[DFT-r2SCAN] Li2NiGe in F-43m: net magnetization = 0.00 μB/atom
[DFT-r2SCAN] Cu3 Hf2 Zr2 in P6/mmm: net magnetization = 0.00 μB/atom
[DFT-r2SCAN] VCrFeSb3 in R3c: net magnetization = 0.00 μB/atom
[DFT-r2SCAN] Pd2GaSi in P21: net magnetization = 0.00 μB/atom
[DFT-r2SCAN] NaAu3Hf3O8 in R-3m: net magnetization = 0.00 μB/atom
[r2SCAN+D4] (BrCl)(ICl) in Cm: net magnetization = 0.00 μB/atom
[r2SCAN+U] F1 Mn1 O3 Ta1 in Cc: net magnetization = 0.00 μB/atom
[r2SCAN+rVV10] O1 Pb1 in Pnma: net magnetization = 0.00 μB/atom
[DFT-r2SCAN] Cd1 Cu2 Mn4 P4 in Pmm2: net magnetization = 0.00 μB/atom
[r2SCAN+U] Fe5 Mo2 Na3 O10 in P-1: net magnetization = 0.00 μB/atom
[r2SCAN+rVV10] Li1 Rb1 S4 Sc2 in R-3m: net magnetization = 0.00 μB/atom
[DFT-r2SCAN] C1 N1 Ti2 in P4/mmm: net magnetization = 0.00 μB/atom